According to r²SCAN + spin-orbit coupling, hafnium triiodide (HfI3) in #193 (r2SCAN structure) (remark: without dispersion, so weakly bound layers or chains may lie too far apart) has a G/A (ballistic) across (0001) of 0.176 ×10¹⁵ S/m², a G/A (ballistic) across (10-10) of 0.0382 ×10¹⁵ S/m², a G/A (ballistic) across (11-20) of 0.0378 ×10¹⁵ S/m² and a G/A (ballistic) across (10-11) of 0.136 ×10¹⁵ S/m².
At the r²SCAN+rVV10 level, an O atom (bonded to C and Ti; one of 3 alike) of intact adsorbed Ti(OMe)4 on OH-terminated amorphous SiO2 (4.1 OH nm⁻²) (coverage 0.69 per nm²) (remark: one small patch, and a learned potential made the glass; the surface is metastable, as it has a lower form) shows a bond length d(O-C) of 1.41 Å, a bond length d(O-Ti) of 1.78 Å and a vertical offset Δz from the highest non-H atom of the pre-adsorption surface of 1.2 Å.
At the PBEsol ΔSCF on r²SCAN+rVV10 geometries level, a Zn atom (bonded to 2 C, and to 2 Al of the surface) of intact adsorbed ZnEt2 on bare Al(111) (coverage 0.91 per nm²) (remark: not checked against measurements; at best metastable, as a reacted form is lower) shows a core-level Zn 2p3/2 binding-energy shift (relative to Zn bonded to 2 C in gaseous ZnEt2, after adding the adsorbate-free surface's work function) of -2.95 eV.
According to PBE0-D3(BJ)//ωB97X-D3(BJ), dissociative electron capture by gaseous MnF2 to give MnF⁻ and atomic fluorine (remark: not checked against measurements) has a 0 K thermochemical threshold energy of 4.39 eV.
At the HSE06 on r²SCAN geometries level, a Ga atom (bonded to 5 O; to 4 O without the defect; 3.61 Å from the defect) at an O vacancy (charge +2; the missing O was bonded to 4 Ga; nearest metals Ga at 1.9 Å, Ga at 2.1 Å, Ga at 2.2 Å, Ga at 2.4 Å and Ga at 3.6 Å) in a-Ga-Zn-O (cation ratio Ga:Zn = 5:1) (remark: such values missed their lab check; a learned potential made the glass; the sign means little, as η is near 1) shows a C_Q (e²qQ/h) of ⁷¹Ga of -15.9 MHz.
At the scalar-relativistic PBE0 level, an isolated neutral Mn–Se atom pair (lowest electronic state found, relative to the separate atoms) (remark: not checked against measurements) shows a V(r = 0.25 Å) of 8918.5 eV, a V(r = 0.3 Å) of 5827.9 eV, a V(r = 0.35 Å) of 4008.5 eV, a V(r = 0.4 Å) of 2712.2 eV, a V(r = 0.45 Å) of 1889.7 eV and a V(r = 0.5 Å) of 1361.0 eV.
According to HSE06-D3(BJ)//r²SCAN+rVV10, the etch step (*Si)(*SiH)2SiCl + HCl(g) → (*SiH)2SiCl2 + *SiH (HCl breaking the Si-Si back bond) on Si(110), with one H on each top Si atom (1.25 nm² cell) (remark: its k-points omit Γ, so the gap may be too wide) has a computed gap between the highest occupied and lowest unoccupied levels of the thin slab before reaction, including surface states of 2.51 eV, a highest occupied orbital energy of the initial slab on the absolute vacuum scale of -5.71 eV, a vacuum-aligned LUMO level of the starting slab of -3.20 eV, a computed E_gap (thin slab, incl. surface states, TS) of 2.09 eV and a computed electronic band gap of the product-adsorbed thin slab, with surface states included of 2.54 eV.
At the rev-vdW-DF2 level, Mo(PF2)2(PF3)2(a) → Mo(PF2)(PF3)2(a) + PF2(a) on the molybdenum (110) surface (remark: this method missed its lab check; an earlier saddle may be higher) shows an E_TS − E_IS, with the adsorbed reactant as initial state of 0.60 eV.
According to HISS, a Ga vacancy near the interface of Al2O3 on GaN(0001) (0.8 Å into the GaN from interface 1, the Ga face, (0001), of GaN against Al2O3, at a site bonded to 3 N + 1 O) (remark: one site in one model; a metastable level in HSE06; the defect moves or rebonds away from this site; includes a wider rearrangement of the stack; not converged with the cell's size; the same calculation in HSE06 missed its lab check) has a trap energy E_T − E_V for the +2/+1 transition, with respect to the GaN valence band of 2.17 eV and a trap energy E_T − E_V for the +2/-1 transition, with respect to the GaN valence band of 1.97 eV.
According to PBEsol + harmonic transition-state theory on rescaled r²SCAN geometries and vibrations, B(i) migration in titanium monosilicide (TiSi) in #62 (in the slowest direction, along [001]) (remark: not checked against measurements; most of the impurity would be trapped at vacancies, so a measured diffusivity would be lower) has a log₁₀ D (D in m²/s) at 100 °C of -34.3, a log₁₀ D (D in m²/s) at 400 °C of -21.6, a log₁₀ D (D in m²/s) at 800 °C of -15.7, an apparent activation energy of the diffusion coefficient at 400 °C of 2.10 eV and a log10 of the diffusion pre-exponential factor D_0 (m²/s) at 400 °C of -5.9.
At the hybrid DFT (HSE06) level, a Si dangling bond (backed by two N and one O) with added O near the interface of Si4O5N2 on Si(001) (1.9 Å into the amorphous Si4O5N2 from interface 1) (remark: one site in one model; the site was built around H, so may be tight; a lower structure may be missing; the passivant also bonds to other atoms; not checked against measurements) shows a binding energy with respect to atomic O (positive = exothermic binding), q = -1 → -1 of 7.71 eV, a binding energy relative to an isolated O atom with the Fermi level at the Si valence band maximum (positive = bound) of 4.99 eV, an E_bind (isolated O atom reference, E_F = E_V + E_g/2 of Si, > 0 if bound) of 6.11 eV and an E_b vs. free O atom (E_F = E_C of Si, positive if bound) of 7.24 eV.
At the RPBE//rev-vdW-DF2 level, the Si-precovered (7.8 adatoms/nm²) mixed Ni/Si termination of NiSi(111) with one H adatom added (1.16 nm² cell) (remark: the same calculation in rev-vdW-DF2 missed its lab check on clean surfaces; the surface itself rearranges) shows an energy of formation from H2(g) of -0.19 eV and a ΔΔE_ads vs. clean surface (positive = weaker binding) of 0.34 eV.
At the DFT-PBEsol level, the hop of a single Co impurity into an adjacent W vacancy in tungsten (W) in #229 (2.74 Å jump with fractional vector 0.5, 0.5, 0.5) (remark: not checked against measurements) shows a forward hop barrier of 0.81 eV.
According to r²SCAN+rVV10, O2 adsorbed on bare β-Mo2N(001) (coverage 0.69 per nm², intact) (remark: this method missed its lab check; the surface is metastable, as it has a lower form; at best metastable, as a reacted form is lower in r2SCAN+rVV10) has an adsorption energy E_ads (negative = exothermic) of -2.95 eV.
According to HSE06 on r²SCAN geometries, an H atom (neighbours Ga at 1.71 Å (which has 4 O), Ga at 1.77 Å (4 O); nearest O at 2.65 and 2.66 Å) at an O vacancy holding one H (charge +1; as H on metal; the missing O was bonded to 3 Ga; nearest metals Ga at 1.7 Å, Ga at 1.9 Å, Ga at 2.5 Å, Ga at 3.1 Å and Ga at 3.5 Å) in amorphous Ga2O3 (remark: such values missed their lab check, which had only other elements; a learned potential made the glass) has a C_Q(²H) of 0.065 MHz and a quadrupolar asymmetry of 0.37.
According to DD-r²SCAN, O-vacancy-assisted migration of O-site Cl in α-aluminum oxide (path: the lowest for long-range travel within one plane, charge +1) (remark: a rival form or path lies close; not checked against measurements) has a lowest principal component of the activation elastic dipole tensor, transition state minus the orientation average of the ground state (positive if the crystal expands) of -1.0 eV, a ΔP_2 (ΔP_1 ≤ ΔP_2 ≤ ΔP_3), principal values of the saddle-point elastic dipole minus the orientation-averaged ground-state dipole, positive = expansive of 11.2 eV and a max. principal value of the migration dipole tensor, transition state minus orientational average of the ground state (> 0 for expansion) of 14.7 eV.
According to r²SCAN with a full core hole, the mean spectrum of 8 random O atoms in low-density a-InGaZnO4 (ρ = 4.75 g/cm³) (defect-free, quenched sample 4, 1 eV broadening, energy scale calibrated to ZnO's measured peak) (remark: not checked against measurements; a learned potential made the glass) has an O K-edge peak absorption cross section (single peak) of 0.96 Mb.
According to PBE0-D3(BJ)//ωB97X-D3(BJ), gaseous SiCl2Br (name: bromodichlorosilyl radical) has an IE_ad of 7.85 eV.
According to DD-r²SCAN + one-dimensional multiphonon theory with HSE06 coupling, Ru(Zr) in baddeleyite (zirconium dioxide) (net spin 1 μB at charge -1 and 0 μB at charge -2) (remark: depends on where the coupling is taken; such values missed their lab check badly, and real capture can be far faster) has a direct multiphonon-emission cross section for conduction-band electron capture at 300 K, q = -1 of 1.6e-21 cm².
According to RPBE//r²SCAN+rVV10, the removal of one surface atom as AlCl3(g) on AlN(0001) with a mixed termination of 75% Al–NH2 and 25% Al–NH3, after Cl replaces 6.0 × 10¹⁴ NH2 per cm² (1.00 nm² cell) (remark: not checked against measurements; a rebuilt layer, which a real surface needn't reach; an upper bound; the polar slab has an unscreened field) has a minimum removal energy over the sites sampled, any ligands coming from the surface of 2.89 eV.
According to r²SCAN+rVV10, P21/c ZrO2 co-doped with 12.5% Gd and 6.25% Ce on the cation sublattice, charge-compensated by vacancies on 3.12% of O sites (stress-free, one quasi-random Zr26Gd4Ce2O62 cell) has an average dynamical charge of Gd, Born (transverse) of 4.04 e, an average dynamical charge of Zr, Born (transverse) of 5.26 e, an average dynamical charge of Ce, Born (transverse) of 5.36 e and an average dynamical charge of O, Born (transverse) of -2.64 e.
At the DFT-PBEsol level, zinc blende AlN co-doped with 33.3% Zn and 16.7% Ta on the cation sites (stress-free, one quasi-random Al24Zn16Ta8N48 cell) (remark: not checked against measurements) shows an a-axis lattice parameter of 4.516 Å.
At the r²SCAN+rVV10 level, a Si atom (in SiH3; bonded to 3 H, and to O of the surface) of reacted SiH4 (split into SiH3 (on Hf and O) and H (on Hf)) on clean (001) face of HfO2 in the monoclinic phase (coverage 0.95 per nm²) (remark: the surface is metastable, as it has a lower form; other products may be lower) shows a shortest Si–H bond length of 1.47 Å, a largest bond length d(Si–H) of 1.52 Å, a distance from adsorbate Si to the bonded surface O atom of 1.64 Å and a vertical offset Δz from the highest non-H atom of the pre-adsorption surface of 1.3 Å.
At the DFT-PBEsol level, the band of the up-and-down vibration of H bonded to three Co (one mode per cell) at the reacting site after the step EtSH → SEt* + H* (EtSH dissociates at a bond to H) on bare Co(0001) surface (0.8 nm² cell) (remark: not checked against measurements; the product may have lower forms) shows an integrated IR absorption intensity per cell, polarised along the surface normal of 0.1 km/mol.
According to HISS, an O vacancy with added S near the interface of amorphous SiO2 on amorphous InGaZnO4 (model 2) (5.7 Å into the amorphous SiO2 from interface 1) (remark: one site in one model; not checked against measurements) has a binding energy with respect to atomic S (positive = exothermic binding), q = +1 → +1 of 3.74 eV, a binding energy with respect to atomic S (positive = exothermic binding), q = 0 → 0 of 3.48 eV, a sulfur binding energy (positive when bound, relative to the free atom) for E_F at the top of the valence band of amorphous InGaZnO4 of 0.38 eV, an E_bind of S (isolated-atom reference, positive = stable against loss of the atom), E_F at mid-gap of amorphous InGaZnO4 of 2.82 eV and a S binding energy with E_F at the conduction band edge of a-InGaZnO4 (free-atom reference, positive = bound) of 3.48 eV.
At the HSE06 on r²SCAN geometries level, an additional germanium atom in the amorphous Si3N4 matrix (charge 0, mean over cells' lowest sites) (remark: not checked against measurements; a learned potential made the glass; the guest binds to a flaw of the glass in some cells) shows a solution energy relative to an isolated Ge atom of -1.75 eV.
According to transition-state theory on CCSD(T)//PBE0-D3(BJ), the gas-phase reaction Sr(NEtMe)2 → SrH(NEtMe) + MeN=CHMe (remark: not checked against measurements; the saddle lies below the separated products) has a log10 k_uni (s⁻¹) in the high-pressure limit at 200 °C of 2.5, a log10 k_uni (s⁻¹) in the high-pressure limit at 300 °C of 5.6 and a log10 k_uni (s⁻¹) in the high-pressure limit at 400 °C of 7.1.
At the LDA on r²SCAN+rVV10 geometries level, (001)-oriented polar orthorhombic Hf0.5Zr0.5O2 (space group Pca2_1) between short-circuited titanium-terminated TiN(111) electrodes (8 cation planes thick, ordered alloy, at -2% biaxial strain, rock-salt TiN strained to fit the film, abrupt single-domain model, polarization counted from cubic fluorite) (remark: not checked against measurements) shows an out-of-plane electric field in the film (negative when opposite to the polarization) of -1.8 MV/cm.
At the hybrid DFT (HSE06) level, Ga on In's site next to a vacancy of In in bixbyite In2O3 in Ia-3 (charge 0, spin 1/2, on the In site with 6 O at a mean 2.19 Å and the In site with 6 O at a mean 2.19 Å, about C1 symmetry, nucleus: In with 6 O at 2.10 to 2.47 Å, 3.33 Å from the atom with the most spin) (remark: the isotropic part lacks core polarization) shows a smallest-magnitude principal component of the indium-115 hyperfine interaction of -29.1 MHz, a principal ¹¹⁵In hyperfine coupling constant of intermediate magnitude of -30.6 MHz and a largest-magnitude principal component of the indium-115 hyperfine interaction of -31.8 MHz.
According to r²SCAN on HSE06 geometries, interstitial C in 4H-SiC in P63mc (4H polytype, charge 0, spin 1, about Cs symmetry, nucleus: Si with 4 C at 1.85 to 1.89 Å, 5.33 Å from the atom with the most spin, mean of 4 alike) (remark: the isotropic part lacks core polarization) has a Fermi-contact hyperfine coupling a for silicon-29 of -15.7 MHz and a ²⁹Si anisotropic hyperfine parameter b (with A∥ = a + 2b) of -0.97 MHz.
According to optB88-vdW//rev-vdW-DF2, (CH3)3CNH2* → CH3C(CH2)(CH3)NH2* + H* on Ir(111) already carrying 11.6 × 10¹⁴ F adatoms/cm² (1.03 nm² cell) (remark: the same calculation in rev-vdW-DF2 missed its lab check on clean surfaces' barriers; any barrier to entering the layer is left out) has a transition-state level on the energy profile, with the gas-phase reactant as zero of -2.99 eV.
At the scalar-relativistic Hartree-Fock level, an isolated pair of neutral Ba and Hg atoms (lowest electronic state found, head-on collision, by centre-of-mass energy) (remark: not checked against measurements) shows a r_min at 1 eV of 2.902 Å, a r_min at 3 eV of 2.453 Å, a r_min at 10 eV of 2.012 Å, a r_min at 30 eV of 1.649 Å, a r_min at 100 eV of 1.315 Å and a r_min at 300 eV of 1.052 Å.